First-principles data

At the DFT (PBE) level, NaLiC2 [Imm2] (+1% (010) biaxial strain) shows an average electron effective mass of 0.80 mₑ.

At the DFT-LDA level, NaPF4 [R-3m] (remark: doubtful) shows an average electron effective mass of 2.24 mₑ.

According to DFT (PBEsol), Ga3Al3P5As [P3m1] (+1% biaxial (0001) strain at constant perpendicular cell length) (remark: doubtful) has an average electron effective mass of 0.31 mₑ.

At the DFT (PBE) level, ScGaIn2O6 [R3] (+1.8% shear deformation between [11-20] and [0001]) shows an average electron effective mass of 0.28 mₑ.